First-principles data

At the DD-PBE0 level, BeZn₂S₃ (space group Imm2) (at 9 GPa) shows a theoretical E_gap of 4.18 eV.
According to r²SCAN, Ta₂Ag (space group P4/nmm) (remark: without LO-TO splitting) has a highest Γ-point phonon frequency of 183 cm-1.
At the PET-MAD-S 1.6 (machine-learned potential) level, CaMgZn₂In (space group I4̄m2) shows a heat of formation of -0.33 eV per atom.
According to AM05, Li₄AuCl₃ (space group Pm3̄m) has a heat of formation of -1.31 eV per atom.
At the r²SCAN level, Sr₂ZnO₂Br₂ (space group C2/m) (remark: doubtful: two programs disagree under PBEsol) shows a direction-averaged hole mass m_h (harmonic mean) of 1.817 m0.
At the PBEsol level, BaCaIrGa (space group R3m) shows a lowest optical-branch frequency at the BZ center (negative for an imaginary mode) of 60.22 cm-1, a basal-plane ρ_e-ph at 300 K of 94.26 μΩ·cm, a ρ_ph(300 K) along c of 78.03 μΩ·cm, an electron-phonon coupling strength λ of 0.483 and a mean free path of electrons at 300 K of 5.593 nm.
According to LAK, Ba2H3Cl (space group P-3m1) has a heat of formation of -1.28 eV per atom.
At the PBEsol level, HgZn₃Se₃Te (space group R3m) shows a second-order elastic constant C44 of 19.91 GPa, a ν (Hill average) of 0.324, a longitudinal acoustic velocity (polycrystalline average) of 3.711 km/s, a transverse wave speed c_T in a polycrystalline solid of 1.894 km/s and an elastic Debye temperature θ_D of 215.4 K.